Simulation summary

Q: What does r2SCAN+rVV10 give for hydroxylated m-HfO₂(001) (7.6 bridging OH nm⁻²) after exchange of 5.7 OH nm⁻² for Br (lateral cell area of 1.05 nm²)?
A: The E_HOMO of the slab's top half (vs. vacuum level) is -7.18 eV and the E_LUMO − E_vac for the upper half of the slab is -3.80 eV.

Q: What does r2SCAN+rVV10 give for initially bare β-Si3N4(10-10), after replacing 2 N by 3 O at 6.0 places per nm² (1.32 nm² cell) (remark: the slab may be too thin)?
A: The E_HOMO of the slab's top half (vs. vacuum level) is -6.85 eV and the E_LUMO − E_vac for the upper half of the slab is -1.69 eV.

Q: What does HSE06//r2SCAN+rVV10 give for GaN(10-10), bare before modification, with each of 2.0 N per nm² replaced by 3 Cl (lateral cell area of 0.99 nm²)?
A: The E_HOMO of the slab's top half (vs. vacuum level) is -8.39 eV and the E_LUMO − E_vac for the upper half of the slab is -4.43 eV.

Task: estimate the HSE06//r2SCAN+rVV10 result for initially clean a-Al₂O₃ after O → 2 F exchange at 2.7 O sites per nm² (lateral cell area of 1.11 nm²) (remark: a rebuilt layer, which a real surface needn't reach; one patch of a glass that a learned potential made; the slab may be too thin).
Answer: E_HOMO of the slab's top half (vs. vacuum level) -9.51 eV and E_LUMO − E_vac for the upper half of the slab -3.11 eV

Q: What does r2SCAN+rVV10 give for initially bare AlN(10-10), after adsorbing 1.1 HF per nm² (0.93 nm² cell)?
A: The E_HOMO of the slab's top half (vs. vacuum level) is -6.16 eV and the E_LUMO − E_vac for the upper half of the slab is -2.80 eV.

Q: What does HSE06//r2SCAN+rVV10 give for Si₀.₅Ge₀.₅(100)-(2×1) with one H per dimer atom, after F substitution of 1.6 H per nm² (lateral cell area of 1.23 nm²) (remark: one random arrangement of the alloy; r2SCAN+rVV10 missed its lab check on level shifts)?
A: The E_HOMO of the slab's top half (vs. vacuum level) is -5.60 eV and the E_LUMO − E_vac for the upper half of the slab is -3.81 eV.

Task: estimate the r2SCAN+rVV10 result for the clean (110) surface of rutile-phase SnO₂ following HCl adsorption to a coverage of 0.8 molecules/nm² (lateral cell area of 1.29 nm²) (remark: sensitive to the slab's thickness).
Answer: E_HOMO of the slab's top half (vs. vacuum level) -7.85 eV and E_LUMO − E_vac for the upper half of the slab -6.38 eV

Q: What does r2SCAN+rVV10 give for hydroxylated anatase TiO₂(001) with 4.7 × 10¹⁴ terminal OH cm⁻² and 0.8 × 10¹⁴ adsorbed HF cm⁻² (lateral cell area of 1.28 nm²) (remark: a rebuilt layer, which a real surface needn't reach)?
A: The E_HOMO of the slab's top half (vs. vacuum level) is -7.81 eV and the E_LUMO − E_vac for the upper half of the slab is -4.98 eV.